Calculated properties

When BePr₃PTe₄ (P-43m, no. 215) is calculated with PBEsol, the mass density is 5.581 g/cm³, the mean nearest-neighbour distance is 2.698 angstrom, the length of lattice vector a is 6.616 angstrom and the mean first-shell distance at the Te site is 2.350 angstrom.
We ran r2SCAN on ordered AlP₀.₅As₀.₅ (P-4m2, no. 115) and found that its mass density is 3.068 g/cm³, its mean nearest-neighbour distance is 2.400 angstrom, its length of lattice vector a is 3.940 angstrom, its lattice parameter c is 5.573 angstrom and its shortest interatomic distance involving Al is 2.387 angstrom.
When NaLiTa2O6 (Cmmm) is calculated with PBEsol, the mass density is 6.972 g/cm³, the mean nearest-neighbour distance is 2.068 angstrom, the length of lattice vector a is 7.659 angstrom, the b lattice parameter is 7.695 angstrom, the lattice parameter c is 3.942 angstrom and the average nearest-neighbor distance at the 12-coordinate Na site is 2.758 angstrom.
We ran PBE on the indium gallium aluminum phosphide InGaAl₂P₄ (P-4m2, no. 115) and found that its mass density is 3.399 g/cm³, its mean nearest-neighbour distance is 2.411 angstrom, its length of lattice vector a is 3.967 angstrom, its lattice parameter c is 11.25 angstrom and its average nearest-neighbor distance at the 4-coordinate P site is 2.433 angstrom.
We ran r2SCAN on Cd₄SSeTe₂ (Pm, no. 6) and found that its mass density is 5.463 g/cm³, its mean nearest-neighbour distance is 2.656 angstrom, its length of lattice vector a is 7.265 angstrom, its b lattice parameter is 4.447 angstrom, its lattice parameter c is 7.676 angstrom and its angle between the a and c axes of the conventional cell is 90.07 °.
We ran r2SCAN on the tantalum vanadium sulfide TaVS₅ (Cmmm, no. 65) and found that its mass density is 2.944 g/cm³, its mean nearest-neighbour distance is 2.248 angstrom, its length of lattice vector a is 9.004 angstrom, its b lattice parameter is 11.06 angstrom, its lattice parameter c is 8.886 angstrom and its average nearest-neighbor distance at the 2-coordinate S site is 2.285 angstrom.
We ran PBE on the lead silicide Pb₃Si (R3m, no. 160) and found that its mass density is 7.239 g/cm³, its mean nearest-neighbour distance is 2.803 angstrom, its length of lattice vector a is 4.666 angstrom, its lattice parameter c is 23.71 angstrom and its average nearest-neighbor distance at the 4-coordinate Pb site is 2.942 angstrom.
We ran PBEsol on the La-Hf-Co-Au compound LaHfCoAu (Amm2, no. 38) and found that its mass density is 11.74 g/cm³, its mean nearest-neighbour distance is 2.568 angstrom, its length of lattice vector a is 4.471 angstrom, its b lattice parameter is 3.643 angstrom, its lattice parameter c is 9.959 angstrom and its average nearest-neighbor distance at the 7-coordinate Hf site is 2.865 angstrom.
When Ti2Fe3Ga (P63/mmc) is calculated with PBE (remark: doubtful), the mass density is 6.946 g/cm³, the mean nearest-neighbour distance is 2.504 angstrom, the length of lattice vector a is 4.830 angstrom, the lattice parameter c is 7.881 angstrom and the average nearest-neighbor distance at the 16-coordinate Ti site is 2.858 angstrom.
Measurements on WO3 (P4/nmm) find a = 5.25, c = 3.915 Å (tetragonal, above 700 °C). Measurements on WO3 (P21/c) find a density of 7.16 g/cm³ (specific gravity). We ran PBEsol on the tungsten oxide WO₃ (P4/nmm, no. 129) and found that its mass density is 6.924 g/cm³, its length of lattice vector a is 5.314 angstrom and its lattice parameter c is 3.938 angstrom.
We ran r2SCAN on BaCaHf2O6 (P4/mmm) and found that its mass density is 7.510 g/cm³, its mean nearest-neighbour distance is 2.213 angstrom, its length of lattice vector a is 4.116 angstrom, its lattice parameter c is 8.228 angstrom and its average nearest-neighbor distance at the 6-coordinate Hf site is 2.058 angstrom.
We ran rev-vdW-DF2 on TiMoSe4 (P-3m1) and found that its mass density is 6.017 g/cm³, its mean nearest-neighbour distance is 2.552 angstrom, its length of lattice vector a is 3.383 angstrom, its lattice parameter c is 25.60 angstrom and its average nearest-neighbor distance at the 6-coordinate Ti site is 2.551 angstrom.